Computed values

cubic gallium monoarsenide, Sn-N pair (SnGa–NAs), charge 0, spin 1/2, about C3v symmetry, nucleus: Sn with 1 N at 2.37 Å and 3 As at 2.67 to 2.68 Å, part of the defect, 2.37 Å from the atom with the most spin; PBEsol on HSE06 geometries (remark: a mean over unlike nuclei or directions); net spin on the atom (in its Voronoi cell) 0.164 electrons
monoclinic hafnium(IV) oxide (space group No. 14), Ti-Al pair (TiHf–AlHf), charge 0, spin 1/2, about C1 symmetry, nucleus: Hf with 7 O at 2.04 to 2.26 Å, 3.65 Å from the atom with the most spin; r2SCAN on HSE06 geometries (remark: a lower, rearranged state exists); net spin on the atom (in its Voronoi cell) -0.001 electrons
wurtzite zinc monoxide (space group No. 186), Pb dopant on a Zn site (PbZn), charge +1, spin 1/2, about C3v symmetry, nucleus: Pb with 4 O at 2.17 to 2.19 Å, part of the defect and with the most spin; HSE06; net spin on the atom (in its Voronoi cell) 0.220 electrons; net s spin on the atom (in its PAW sphere) 0.216 electrons; net p spin on the atom (in its PAW sphere) -0.044 electrons; net d spin on the atom (in its PAW sphere) -0.001 electrons
4H-SiC (space group P63mc), Ca on Si's site, 4H polytype, charge 0, spin 1, on the quasi-cubic site of Si, about Cs symmetry, nucleus: C with 3 Si at 1.81 to 1.82 Å and 1 Ca at 2.23 Å, 3.72 Å from the atom with the most spin; r2SCAN on HSE06 geometries; net spin on the atom (in its Voronoi cell) 0.180 electrons
2H-aluminium nitride, vacancy-Ga pair (VN–GaAl), charge +2, spin 1/2, about Cs symmetry, nucleus: Al with 4 N at 1.87 to 1.92 Å, 6.35 Å from the atom with the most spin, mean of 2 alike; DD-PBE0 on HSE06 geometries; net spin on the atom (in its Voronoi cell) 0.003 electrons
rutile (titanium(IV) oxide), Tc dopant on a Ti site (TcTi), charge +2, spin 1/2, about C2 symmetry, nucleus: Tc with 6 O at 1.74 to 2.12 Å, part of the defect and with the most spin; HSE06; net spin on the atom (in its Voronoi cell) 0.800 electrons; net s spin on the atom (in its PAW sphere) 0.004 electrons; net p spin on the atom (in its PAW sphere) 0.003 electrons; net d spin on the atom (in its PAW sphere) 0.789 electrons; net f spin on the atom (in its PAW sphere) 0.001 electrons
beta-trisilicon tetranitride, Ti-P pair (TiSi–PSi), charge -2, spin 1/2, about C1 symmetry, nucleus: P with 3 N at 1.66 to 1.77 Å, part of the defect, 3.25 Å from the atom with the most spin; DD-PBE0 on HSE06 geometries; net spin on the atom (in its Voronoi cell) 0.009 electrons
diamond-cubic germanium, Cr substitutional (CrGe), at the measured lattice, charge -1, spin 3/2, about C3v symmetry, nucleus: Ge with 4 Ge at 2.45 to 2.46 Å, 3.97 Å from the atom with the most spin, mean of 6 alike; PBEsol on HSE06 geometries (remark: may be spin-contaminated; sensitive to the k-mesh); net spin on the atom (in its Voronoi cell) -0.008 electrons
elemental silicon-I, Co-Ga pair (Coᵢ–Ga_{Si}), charge 0, spin 1, about C3v symmetry, nucleus: Ga with 4 Si at 2.35 to 2.45 Å and 1 Co at 2.43 Å, part of the defect, 2.43 Å from the atom with the most spin; HSE06; net spin on the atom (in its Voronoi cell) 0.047 electrons; net s spin on the atom (in its PAW sphere) 0.001 electrons; net p spin on the atom (in its PAW sphere) 0.043 electrons; net d spin on the atom (in its PAW sphere) -0.005 electrons
hexagonal lanthanum sesquioxide (space group No. 164), Y dopant on a La site (YLa), charge +1, spin 1/2, about C1 symmetry, nucleus: La with 7 O at 2.30 to 2.85 Å, 2.85 Å from the atom with the most spin; PBEsol on HSE06 geometries; net spin on the atom (in its Voronoi cell) 0.001 electrons
α-quartz silicon(IV) oxide, Zr-C pair (ZrSi–CSi), charge +1, spin 1/2, about C1 symmetry, nucleus: Si with 4 O at 1.61 to 1.62 Å, 3.91 Å from the atom with the most spin; PBEsol on HSE06 geometries; net spin on the atom (in its Voronoi cell) 0.000 electrons
theta-aluminum(III) oxide, Si-Mg pair (SiAl–MgAl), charge +1, spin 1/2, on the Al site with 4 O at a mean 1.77 Å and the Al site with 6 O at a mean 1.93 Å, about C1 symmetry, nucleus: Si with 4 O at 1.62 to 1.67 Å, part of the defect, 4.38 Å from the atom with the most spin; HSE06 (remark: HSE06, which gave the structure, may spread the hole too far); net spin on the atom (in its Voronoi cell) 0.000 electrons
rutile tin(IV) oxide (space group No. 136), Sc dopant on a Sn site (ScSn), charge 0, spin 1/2, about Cs symmetry, nucleus: Sc with 6 O at 2.02 to 2.26 Å, part of the defect, 2.26 Å from the atom with the most spin; r2SCAN on HSE06 geometries; net spin on the atom (in its Voronoi cell) -0.011 electrons
monoclinic zirconium(IV) oxide (space group No. 14), Ga-Cl pair (GaZr–ClO), charge -1, spin 1/2, on the O site with 3 Zr at a mean 2.09 Å, about C1 symmetry, nucleus: Ga with 5 O at 1.90 to 2.11 Å and 1 Cl at 2.34 Å, part of the defect, 4.63 Å from the atom with the most spin; HSE06 (remark: this charge is never the stable one); net spin on the atom (in its Voronoi cell) 0.000 electrons
cubic Y2O3 (space group Ia-3), Si on Y's site next to interstitial H, charge +1, spin 1/2, on the Y site with 6 O at a mean 2.28 Å, about C1 symmetry, nucleus: Y with 6 O at 2.22 to 2.34 Å, 3.57 Å from the atom with the most spin; HSE06 (remark: this charge is never the stable one); net spin on the atom (in its Voronoi cell) 0.007 electrons; net s spin on the atom (in its PAW sphere) 0.002 electrons; net p spin on the atom (in its PAW sphere) 0.004 electrons; net d spin on the atom (in its PAW sphere) 0.007 electrons; net f spin on the atom (in its PAW sphere) 0.001 electrons
HfZrO4 (space group Pc), F on O's site next to F on O's site, polar orthorhombic phase, Hf and Zr in alternate (001) planes, charge +1, spin 1/2, on the O site with 1 Hf and 2 Zr at a mean 2.11 Å and the O site with 2 Hf and 1 Zr at a mean 2.11 Å, about C1 symmetry, nucleus: F with 2 Zr at 2.18 to 2.30 Å, 1 Hf at 2.23 Å and 1 O at 2.47 Å, part of the defect, 2.18 Å from the atom with the most spin; HSE06 (remark: this charge is never the stable one); net spin on the atom (in its Voronoi cell) 0.029 electrons; net p spin on the atom (in its PAW sphere) 0.002 electrons
zinc-blende GaP (space group F-43m), S on P's site next to a vacancy of Ga, charge -1, spin 1/2, about Cs symmetry, nucleus: P with 4 Ga at 2.36 to 2.38 Å, 3.97 Å from the atom with the most spin, mean of 2 alike; DD-PBE0 on HSE06 geometries; net spin on the atom (in its Voronoi cell) 0.021 electrons
zinc-blende GeSi, Cd dopant on a Si site (CdSi), an ordered alloy, charge -1, spin 1/2, about Cs symmetry, nucleus: Ge with 3 Si at 2.36 to 2.39 Å and 1 Cd at 2.52 Å, 4.14 Å from the atom with the most spin, mean of 2 alike; PBEsol on HSE06 geometries (remark: sensitive to the k-mesh); net spin on the atom (in its Voronoi cell) 0.031 electrons
BN (boron nitride) (space group No. 216), Ni dopant on a B site (NiB), charge +1, spin 1, about Cs symmetry, nucleus: Ni with 4 N at 1.77 Å, part of the defect and with the most spin; PBEsol on HSE06 geometries; net spin on the atom (in its Voronoi cell) 1.027 electrons
zinc-blende InP (space group F-43m), vacancy of P next to interstitial H, charge +1, spin 1/2, about Cs symmetry, nucleus: P with 4 In at 2.55 to 2.60 Å, 2.6 Å from the atom with the most spin; DD-PBE0 on HSE06 geometries (remark: this charge is never the stable one); net spin on the atom (in its Voronoi cell) 0.048 electrons